First-principles data

## TaCoSi (F-43m, no. 216), constrained to the WCoSi lattice
DFT-r2SCAN results
magnetic moment per atom: 0.00 μB per atom

## Mg5MnS6 (C2/m, no. 12)
TASK results
magnetic moment per atom: 0.42 μB per atom

## LaFe2CoC (P4/mmm, no. 123)
DFT-r2SCAN results
remark: doubtful: two programs disagree under PBEsol
magnetic moment per atom: 1.21 μB per atom

## CrPd5As (P4/mmm, no. 123)
DFT-PBEsol results
remark: not the ground state
magnetic moment per atom: 0.48 μB per atom

## PdCoAu6 (I4/mmm)
DFT-PBEsol results
magnetic moment per atom: 0.25 μB per atom

## TiVSTe3 (P3m1, no. 156)
rVV10 results
magnetic moment per atom: 0.21 μB per atom

## MnOs6Ga6 (Immm, no. 71)
TM results
magnetic moment per atom: 0.53 μB per atom

## FeTeBr (R3m, no. 160)
r²SCAN+rVV10 results
remark: not the ground state; doubtful: it relaxed to a cell whose proportions differ from the given one's by over 8%
magnetic moment per atom: 1.24 μB per atom

## CmS2 (P21/m, no. 11), +1.6% strain along the [001] axis, no transverse cell relaxation
PBEsol+D4 results
magnetic moment per atom: 0.00 μB per atom

## MnFe3Ni12 (P4/mmm, no. 123), constrained to the MnPd3Ni12 lattice
DFT-HSE06 results
magnetic moment per atom: 1.49 μB per atom

## TiVO4 (Pmc21, no. 26), (001) plane strained biaxially by +1.5%
MS2 results
magnetic moment per atom: 0.17 μB per atom

## UNi4Sn (F-43m, no. 216)
optB88-vdW results
remark: doubtful: the cells may be in different spin or electronic states, so their differences needn't come from the stated change
magnetic moment per atom: 0.00 μB per atom

## Nb3Co3Pt2 (Pmm2, no. 25), constrained to the Mo3Co3Pt2 lattice
EV93 results
magnetic moment per atom: 0.42 μB per atom

## MgTi4Co5 (P4/mmm, no. 123)
DFT-r2SCAN results
remark: doubtful
magnetic moment per atom: 0.33 μB per atom

## Fe13Ge3 (Pm-3m)
DFT-HSE06 results
magnetic moment per atom: 2.21 μB per atom

## TaNbCo3Ni3 (Amm2, no. 38)
LDA (VWN) results
magnetic moment per atom: 0.00 μB per atom

## NdHgPO (R-3m, no. 166)
BEEF-vdW results
magnetic moment per atom: 0.76 μB per atom

## Mn4N (Pm-3m, no. 221), (110) plane strained biaxially by +1.5%
DFT-HSE06 results
magnetic moment per atom: 2.71 μB per atom
measured: unstrained Mn4N (ε, Pm-3m): saturation moment per atom 0.228 μB (77 K, magnetic measurement)

## Mn4AlC2As (P-6m2), spins ferromagnetic
GAM results
remark: doubtful: it relaxed to a cell whose proportions differ from the given one's by over 8%
magnetic moment per atom: 1.23 μB per atom

## FeIr7 (Fm-3m)
DFT-PBEsol results
remark: not the ground state
magnetic moment per atom: 0.41 μB per atom

## URu2Si2 (I4/mmm, no. 139)
DFT-PBEsol results
remark: not the ground state
magnetic moment per atom: 0.00 μB per atom

## Fe2CoPt2Ni3 (Pmmm, no. 47), at 4 GPa
revTPSS results
magnetic moment per atom: 1.33 μB per atom

## ReRuFeAl (F-43m, no. 216), constrained to the MnRuFeAl lattice
PBEsol+SOC results
magnetic moment per atom: 0.36 μB per atom

## LaFe2Pb (P63/mmc)
DFT-PBEsol results
magnetic moment per atom: 0.85 μB per atom

## Fe2PdNi5 (Pbam, no. 55), +1% biaxial strain in (001), no Poisson relaxation
N12 results
magnetic moment per atom: 1.12 μB per atom

## CaV2O5 (Pmmn, no. 59)
DFT-PBEsol results
remark: not the ground state
magnetic moment per atom: 0.25 μB per atom

## CdMn3Se2Te2 (R3m, no. 160), constrained to the CdZn3Se2Te2 lattice
DFT-r2SCAN results
magnetic moment per atom: 1.87 μB per atom

## Mn2FePtNi2 (P4mm, no. 99)
PBEsol+SOC results
magnetic moment per atom: 1.94 μB per atom

## MnCoNi2 (Pmmm, no. 47)
DFT (LDA) results
magnetic moment per atom: 0.00 μB per atom

## CeLi2In (P4/mmm, no. 123), P4/mmm-type order, 67% pairs of dissimilar atoms
AM05+SOC results
magnetic moment per atom: 0.28 μB per atom

## Ti6Ga2C (Fm-3m)
BLYP results
remark: doubtful: the smearing may have much effect on the result
magnetic moment per atom: 0.11 μB per atom

## CrSiSe3 (R-3, no. 148)
DFT (LDA) results
magnetic moment per atom: 0.60 μB per atom